Calculated properties

DFT-HSE06 run on monoclinic gallium oxide, substitutional phosphorus impurity at the oxygen site, charge 0, spin 1/2, on the O site with 3 Ga at a mean 1.91 Å, about Cs symmetry, nucleus: P with 3 Ga at 2.20 to 2.28 Å, part of the defect and with the most spin (remark: this charge is never the stable one) finished: net spin within the atom's Voronoi cell = 0.666 electrons, s-projected spin magnetization within the atom's PAW sphere = 0.024 electrons, p-projected spin magnetization within the atom's PAW sphere = 0.378 electrons, d-orbital spin population in the atom's PAW sphere = -0.001 electrons
r2SCAN-D4//ωB97X-D3(BJ) run on gas-phase ion-pair formation e⁻ + Si(iPr)F3 → Si(iPr)F2⁺ + F⁻ + e⁻ (remark: not checked against measurements) finished: reaction threshold energy from thermochemistry at 0 K = 11.07 eV
PBEsol + Landauer transport run on Si substituting for Ti at the asymmetric 82° grain boundary (-1 3 -2)/(-1 0 1) in C54 TiSi2, lowest arrangement found, 4.97 antisite atoms per nm², with a the shortest axis and c the longest (remark: the same calculation in r2SCAN missed its lab check on pure metals' clean boundaries; includes any change in the boundary's own structure) finished: segregation-induced change in GB specific resistance = 0.51 fΩ m²
B3LYP-D4/C-PCM with no outer waters run on Ba(C2H4NO2)(H2O)8⁺ (aq), distorted tricapped trigonal prismatic, singlet, ligand bound by 1 carboxyl O; ligand, in any protonation state: glycinate finished: maximum harmonic frequency ω_max = 3849 cm-1
rev-vdW-DF2//r2SCAN+rVV10 run on non-crystalline SiO2 with 4.1 surface OH groups per square nanometer, reaction O-H* + Ru(EtCp)2 → O-Ru(EtCp)* + EtCpH (Ru(EtCp)2 = bis(ethylcyclopentadienyl)ruthenium) at a full inhibitor layer of (diethylamino)trimethylsilane (bound by SiMe3(NEt2) + H* → SiC3H9* + C4H11N; 2.8 per nm²), surface cell area 1.45 nm² (remark: not checked against measurements; from a constrained structure, not a true saddle; one patch of a glass that a learned potential made; the slab has a lower form) finished: energy of the transition state with respect to the separated reactants = 5.01 eV, E_a from the adsorbed state = 5.54 eV
PBE0-D3(BJ) run on gaseous Al(CH3CH(CH2)CH3)2Cl finished: magnitude of the electric dipole moment, μ = 1.91 D, E_HOMO = -7.25 eV, calculated HOMO-LUMO gap (E_LUMO − E_HOMO) = 6.62 eV, E_ZPE = 640.1 kJ/mol, standard absolute entropy, 298 K = 501 J/(mol K)
PBEsol ΔSCF on r2SCAN geometries run on β-silicon nitride, oxygen at an interstitial site adjacent to a silicon antisite on the nitrogen site, charge -3, on the N site with 3 Si at 1.73 to 1.74 Å, atom: N with 3 Si at 1.67 to 1.88 Å, 2.8 Å from the defect (remark: such values missed their lab check) finished: ΔE_B(N 1s) relative to the same site in the perfect lattice = -2.52 eV, ΔE_B(N 1s) relative to the perfect-crystal N site average = -2.42 eV
r2SCAN-D4/SMD//B3LYP-D4 with no outer waters run on the aqueous conversion of [Sn(NO3)(OH)3(H2O)2] (octahedral, singlet, ligand bound by 1 O) to [Sn(NO3)(OH)3(H2O)] (trigonal bipyramidal, singlet, ligand bound by 1 O), balanced by liquid water; ligand, in any protonation state: nitrate (remark: not checked against measurements) finished: standard Gibbs energy difference (products − reactants) at 25 °C = 14.4 kJ/mol
harmonic transition-state theory on optB88-vdW//rev-vdW-DF2 run on SiH2Br* → SiH2* + Br* on the Si-terminated (10-11) surface of hexagonal MoSi2 (remark: the same calculation in rev-vdW-DF2 missed its lab check on barriers) finished: log10 of the forward rate coefficient in s⁻¹ at 200 °C = 12.1, log10 of the forward rate coefficient in s⁻¹ at 300 °C = 12.2, log10 of the forward rate coefficient in s⁻¹ at 400 °C = 12.2
HSE06 on r2SCAN geometries run on amorphous InGaZnO4 of low density (4.75 g/cm³), Ga atom (bonded to 4 O; 3.12 Å from the defect) at an O vacancy (charge 0; the missing O was bonded to 1 In and 2 Zn; nearest metals In at 2.0 Å, Zn at 2.2 Å, Zn at 2.6 Å, Ga at 3.1 Å and Ga at 3.3 Å) (remark: such values missed their lab check; a learned potential made the glass; includes a lasting rearrangement of the glass) finished: gallium-71 quadrupolar coupling C_Q = 21.1 MHz
r2SCAN+rVV10 run on OH-terminated monoclinic HfO2(001) (7.6 bridging OH nm⁻²), band of the bend of OH bonded to two Hf (the 2nd highest in wavenumber of 3 such; 4 modes per cell) at the reacting site before the step O-H* + HfCl4 → O-HfCl3* + HCl, 1.1 nm² surface cell (remark: such values missed their lab check in r2SCAN+rVV10) finished: harmonic wave number of the lowest-energy mode in the band = 720 cm-1, max. harmonic freq. in the band = 732 cm-1
RPBE//rev-vdW-DF2 run on fragmentation of adsorbed Ta(CH3)Cl into TaCl and CH3 adspecies on Si-terminated TaSi2(10-12) finished: activation energy from the adsorbed reactant = 0.43 eV
r2SCAN+rVV10//rev-vdW-DF2 run on cleavage of CH3NH2* into CH3* and NH2* on MnP-type RhSi(011) terminated by Si (axis convention b < a < c) (remark: not checked against measurements) finished: reaction energy relative to isolated adsorbed species, without coadsorbate interactions = -0.76 eV
binary-encounter-Bethe (BEB) theory on Hartree-Fock orbitals with an ωB97M-V threshold run on gaseous Sn(NHMe)4, name: tetrakis(methylamido)tin (remark: not checked against measurements) finished: Maxwell-averaged electron ionisation rate coefficient ⟨σv⟩ at T_e = 2 eV = 8.9e-16 m³/s, Maxwell-averaged electron ionisation rate coefficient ⟨σv⟩ at T_e = 3 eV = 5.9e-15 m³/s, Maxwell-averaged electron ionisation rate coefficient ⟨σv⟩ at T_e = 5 eV = 3.4e-14 m³/s, Maxwell-averaged electron ionisation rate coefficient ⟨σv⟩ at T_e = 10 eV = 1.7e-13 m³/s
r2SCAN+rVV10 run on AlN(10-10) surface terminated by one NH2 per top-layer Al and one H per top-layer N, reaction N-H* + N-AlMe(OiPr)* → (N)2Al(OiPr)* + CH4 (later ligand exchange; following N-H* + AlMe2(OiPr) → N-AlMe(OiPr)* + CH4; the grafted Al is bonded to one N and one NH2 of the surface), 0.93 nm² supercell (remark: not checked against measurements; may be largely strain) finished: ΔE_rxn (separated products) = 0.55 eV, reaction energy with products still adsorbed = 0.36 eV, desorption energy of the gaseous product = 0.19 eV
r2SCAN+rVV10 run on slab model of the tetragonal ZrO2 (100) surface (P42/nmc, free-standing, 8 cation layers), (a, b, c) = (3.6, 3.6, 5.2) Å for indexing, 2:1 Cl-for-O exchange on both faces, 1 O replaced per face per 37 Å² cell (remark: not checked against measurements) finished: surface excess stress parallel to the cell edge of length 5.20 Å (positive values indicate tension) = -0.59 N/m, surface stress f_⊥ (perpendicular to the 5.20 Å cell edge, positive for tension) = 1.72 N/m, magnitude of the surface shear stress along the 5.20 Å cell edge = 0.07 N/m
ωB97M-V//ωB97X-D3(BJ) run on gas-phase dissociative ionization e⁻ + MoO(OMe)2 → MoO(OMe) + OCH3⁺ (rearranged) + 2 e⁻ (remark: not checked against measurements; a ground state's spin is unsure) finished: reaction threshold energy from thermochemistry at 0 K = 11.06 eV
RPBE//r2SCAN+rVV10 run on dimerized Si(100)-(2×1) with one terminal Si-F bond per dimer atom, etch step (*Ge)2(*SiF)SiF + HF(g) → (*Ge)(*SiF)SiF2 + *GeH (HF breaking the Si-Ge back bond; Ge in place of two of the site's Si neighbours), cell area 1.18 nm² (remark: r2SCAN+rVV10 missed its lab check on barriers) finished: energy barrier from the adsorbed reactants to the transition state = 1.44 eV, energy of the transition state with respect to the infinitely separated reactants = 1.44 eV, back-reaction barrier = 1.60 eV
transition-state theory on r2SCAN on r2SCAN+rVV10 geometries run on amorphous carbon-doped silicon oxide (SiCOH) with a methyl/Si molar ratio of two thirds (represented by Si27C18O45H54), one H2 molecule (remark: not checked against measurements; the glass is a bond-switching model; uncertain by an order of magnitude or more; a real film may be far more permeable; in some cells the top is approximate, as no saddle converged) finished: log10 of the permeability coefficient in mol/(m·s·Pa) at infinite dilution and 25 °C, median over 5 simulation cells = -15.8, log10 of the permeability coefficient in mol/(m·s·Pa) at infinite dilution and 200 °C, median over 5 simulation cells = -14.5, log10 of the permeability coefficient in mol/(m·s·Pa) at infinite dilution and 400 °C, median over 5 simulation cells = -13.8
r2SCAN+rVV10 run on bare Ru(0001), reaction Ru(EtCp)2 → C14H17Ru* + H* (by C-H scission; Ru(EtCp)2 = bis(ethylcyclopentadienyl)ruthenium) at a full inhibitor layer of (dimethylamino)trimethylsilane (bound by SiMe3(NMe2) → SiC5H14N* + ½ H2; 1.9 per nm²), less one molecule per cell,, 1.57 nm² cell (remark: an unconfirmed saddle) finished: transition-state C–H distance (reacting atoms) = 1.40 Å, transition-state H–Ru distance (reacting atoms) = 1.73 Å, transition-state C–Ru distance (reacting atoms) = 2.20 Å
r2SCAN+rVV10 run on polar orthorhombic (Pca21) ZrO2 with Y on 3.12% of the cation sites, Ga on 3.12% of the cation sites and compensating vacancies on 1.56% of the O sites, stress-free, one quasi-random Zr30YGaO63 cell, uniform polarization reversal with oxygen crossing the cation planes, through Pbcm (remark: not checked against measurements) finished: energy barrier for polarization reversal = 118.8 meV per formula unit, E_reversed − E_initial (dopants fixed in place) = 3.1 meV per formula unit, spontaneous polarisation along c, taken as half the switched charge = 68.0 μC/cm²
TASK on r2SCAN geometries run on Al-doped 4H-SiC (P6₃mc, 3.0×10²¹ cm⁻³, 6.25% of Si sites substituted), uncharged dopants in a regular array, each on a hexagonal site next to 4 carbon atoms, r2SCAN lattice as before doping, 3m symmetry at the dopant, SOC ignored (remark: the same calculation in HSE06 missed its lab check; another form is close in energy, and other methods may prefer it) finished: calculated change in E_g on adding as many holes to the undoped host in jellium = 0.078 eV, optical effective mass of the undoped host with the same number of holes in a jellium background = 1.09 m₀, unscreened plasma energy of the undoped host at the same hole concentration with a jellium background = 1.96 eV
r2SCAN (VASP) run on indium phosphide (InP) in F-43m, #216, Al solute atom at an In lattice site, coherent TB on (111),, rotation-type twin, net charge 0, vs. the equivalent bulk site (remark: not checked against measurements) finished: relative defect energy ΔE at a hexagonal (h) site 1.3 Å from the fault mid-plane towards the anion-polar face = 0.016 eV, segregation energy in a cubic-stacked layer 2.1 Å from the fault centre towards the cation face = -0.003 eV, site energy at 4.7 Å from the fault center toward the anion face (cubic stacking) = 0.000 eV, segregation energy in a cubic-stacked layer 5.6 Å from the fault centre towards the cation face = 0.000 eV
ωB97M-V//ωB97X-D3(BJ) run on gaseous BH2(AsH3)⁻, rearranged, anion of: (arsine)dihydridoboron finished: lowest-energy spin multiplicity = 1